Computed values

PBEsol predicts that cubic CuHf3N4 [Pm-3m] has a formation energy from the elements of -1.47 eV per atom.

PBEsol predicts that monoclinic Zr4PdPtSi4 [C2/m] has a bulk modulus B of 171 GPa.

PBEsol predicts that Hf2TiGeC4 [P3m1] (remark: doubtful) has a mean high-frequency relative permittivity of 14.16 and a mean long-wavelength refractive index of 3.764.

HISS gives monoclinic YClIBr [C2] a calculated energy gap of 4.81 eV.

r2SCAN predicts that orthorhombic CsInBr3 [Imm2] has a mean atomic volume of 45.0 A^3/atom.

HSE06 predicts that tetragonal HfRuVSi2 [I-4m2] has a magnetic moment of 0.36 μB/atom.

MACE-MPA-0 (machine-learned potential) predicts that hexagonal MgRuAs [P-62m] has a formation energy from the elements of -0.39 eV per atom.

SOGGA gives tetragonal BeZnSe2 [P-4m2] a mean atomic volume of 19.4 A^3/atom.

r2SCAN gives HgSn4SeTe4 [I4mm] (on the lattice of PbSn4SeTe4) (remark: doubtful) an electronic DOS in a window of about ±0.2 eV centered on the Fermi energy of 0.271 states/eV per atom.

PET-MAD-S 1.6 (machine-learned potential) predicts that tetragonal In4As2PSb [I-4] (-1% biaxial strain in the (001) plane) (remark: without LO-TO splitting) has a highest optical phonon frequency at Γ of 295 1/cm.

SCAN+rVV10 gives rhombohedral MgNbI4 [R-3m] (remark: doubtful: a missing or small moment may come from starting with too little spin, or none) a calculated energy gap of 0.00 eV.

PBEsol predicts that rhombohedral Ge3Sn [R3m] has an elastic stiffness coefficient c33 of 121.1 GPa, an elastic stiffness coefficient c44 of 32.78 GPa, a Poisson's ratio from the Hill-averaged bulk and shear moduli of 0.245, a Vickers hardness (empirical model) of 5.401 GPa, a polycrystalline longitudinal elastic wave velocity v_l of 4.416 km/s and a v_t (polycrystal) of 2.566 km/s.